Calculated properties

We ran r2SCAN on KLi2P [R3m] and found that its CBM effective mass is 0.27 m₀. We ran r2SCAN+D3(BJ) on In2Ga2SSe3 [Pm] and found that its CBM effective mass is 0.17 m₀. When BaBiAsO₆ [P312, #149] is calculated with BEEF-vdW, the CBM effective mass is 0.50 m₀. When HfPt2S3Se3 [Cm] is calculated with rVV10, the CBM effective mass is 0.41 m₀. When ZrW₂O₈ [P3̄m1, #164] is calculated with vdW-DF-C09, the CBM effective mass is 0.77 m₀. We ran vdW-DF2 on RhSc2AlS6 [R-3] and found that its CBM effective mass is 1.35 m₀. We ran WC on Sc₄Se₄TeS [C2/m, #12] and found that its CBM effective mass is 0.46 m₀. We ran r2SCAN on MgZnGeSe₂S₂ [C2, #5] and found that its CBM effective mass is 0.28 m₀. We ran HISS on CaZnSe₂ [R3̄m, #166] and found that its CBM effective mass is 0.33 m₀. When As₂S₂Te [R3m, #160] is calculated with r2SCAN+rVV10, the CBM effective mass is 0.15 m₀. We ran GAM on Ga₄SeSTe₄ [P1, #1] and found that its CBM effective mass is 0.18 m₀. When TePI [P3m1] is calculated with r2SCAN+D3(BJ) (remark: doubtful), the CBM effective mass is 0.23 m₀. We ran PBEsol on Au2GeSiS4 [Fmm2] and found that its CBM effective mass is 0.45 m₀. When BaMgN12 [F222] is calculated with PBEsol+D3, the CBM effective mass is 0.79 m₀. We ran PBEsol on CsCdP [P6̄m2, #187] (remark: doubtful: the gap is so narrow that the bands may be inverted) and found that its CBM effective mass is 0.05 m₀. We ran WC on MgGa₂Te₄ [I4̄, #82] (remark: doubtful) and found that its CBM effective mass is 0.27 m₀. We ran LDA on AgZn₂GaS₄ [I4̄2m, #121] and found that its CBM effective mass is 0.15 m₀. We ran HLE17 on Ta2Nb2Co4Si3Ge [I-42m] and found that its CBM effective mass is 0.21 m₀. When RbCuZnSe2 [Cmme] is calculated with r2SCAN, the CBM effective mass is 0.28 m₀. When K₂NaI₂Br [Immm, #71] is calculated with TASK, the CBM effective mass is 0.40 m₀. When Mg2ZnCd3Se4Te2 [P1] is calculated with vdW-DF-cx, the CBM effective mass is 0.12 m₀. When K₂AcScSe₄ [P2/m, #10] is calculated with r2SCAN (remark: doubtful), the CBM effective mass is 0.78 m₀. When MgZr2O5 [Cmcm] is calculated with mBEEF, the CBM effective mass is 1.54 m₀. When Ba₄SSe₃ [Pmmm, #47] is calculated with r2SCAN (remark: doubtful), the CBM effective mass is 0.43 m₀.